Computed values

formula; space group; system; functional; remark; result
Fr6H2Br3Cl; Cm, #8; -; PBE0+SOC; -; ΔH_mix relative to Fr3HCl2 (P-3m1) and Fr3HBr2 (P-3m1) 1.209 meV/atom
wurtzite BeO; P63mc; -2% biaxial strain in the (10-10) plane; MS-B86bl; -; "strain energy 9.094 meV/atom; ⟨σ∥⟩ (tension positive) -10.37 GPa"
In2Ga5AlN8; P3m1; -; GGA-PBEsol; without LO-TO splitting; maximum zone-center phonon frequency (no LO-TO splitting) 767 cm-1
In4SbPBi2; I-4, #82; -; B3LYP; -; V/N 35.8 Å³ per atom
Zr2VCN2; Cm; -; HSE; -; computed band-gap energy 0.00 eV
Ag8SF6; R-3, #148; -; GGA-PBEsol; -; V/N 15.5 Å³ per atom
BiSb3Se4Te2; R3m, #160; -; DFT-LDA; -; electron effective mass 0.13 mₑ
PtCa3O4; I4/mmm, #139; -; HSE; -; V/N 13.6 Å³ per atom
ZrLa2CaO6; R3, #146; on the lattice of SrLa2ZrO6; GGA-PBEsol; without LO-TO splitting; maximum zone-center phonon frequency (no LO-TO splitting) 593 cm-1
Cs3H2F; Immm, #71; -; PBE0-1/3+SOC; -; V/N 30.5 Å³ per atom
MgCd3SeTe3; Cm; -; mBJ; -; directional harmonic mean hole mass ⟨1/mh*⟩⁻¹ 0.470 mₑ
Pt2HfSe5Te; P3m1, #156; -2.4% biaxial strain in the (0001) plane; rVV10; -; softest optical mode frequency at q = 0 (negative if unstable) 19.38 cm-1